Crystal; Space group; Case; Method; Remark; Result
CaVBr4; C2/m; -; HSE06; -; theoretical monolayer band gap 4.17 eV
gamma-Sr2GeSe4; -; Al_Ge; r²SCAN+rVV10 with HSE06 band edges; -; luminescence band width at 300 K for capture of an electron by the defect with charge 0 0.47 eV
ZrSnF6; P2/c; interstitial H, in the growth that favours it most; r²SCAN+rVV10 with HSE06 band edges; further charges may be stable; formation energy ΔE_f with the Fermi level at the center of the bandgap 1.46 eV
HfZr3O8; P1; Va_O, site 1a: 0.34 0.36 0.4; DD-RSH-CAM; further charges may be stable; "transition level ε(2+/+) measured from the VBM 4.23 eV; transition level ε(2+/+) measured down from the CBM 2.32 eV; transition level ε(+/0) measured from the VBM 4.73 eV; transition level ε(+/0) measured down from the CBM 1.81 eV; transition level ε(0/2−) measured from the VBM 5.71 eV; transition level ε(0/2−) measured down from the CBM 0.84 eV"